Simulation summary

Formula; Space group; System; Functional; Remark; Result
low quartz (SiO₂); -; defect pair of an O interstitial and H in an interstitial position, charge 0, spin 1/2, about C1 symmetry, nucleus: O with 2 Si at 1.60 to 1.61 Å, 2.32 Å from the atom with the most spin; DFT-HSE06; -; "¹⁷O Fermi contact term -31.6 MHz; anisotropic ¹⁷O hyperfine coupling constant b (A∥ = a + 2b) -11.3 MHz; e²qQ/h for ¹⁷O -5.63 MHz; EFG asymmetry parameter η 0.16; site spin magnetisation (Voronoi-cell integration) 0.061 electrons; integrated s spin density inside the atomic PAW sphere 0.004 electrons"
monoclinic HfO2; P21/c; B on Hf's site, charge +1, spin 1, about C1 symmetry, nucleus: O with 3 Hf at 2.08 to 2.18 Å and 1 O at 2.19 Å, 4.69 Å from the atom with the most spin; r2SCAN on HSE06 geometries; "a lower, rearranged state exists; in a test radical the isotropic part was over 25% off the all-electron value"; "¹⁷O Fermi contact term -34.2 MHz; anisotropic ¹⁷O hyperfine coupling constant b (A∥ = a + 2b) -25.4 MHz"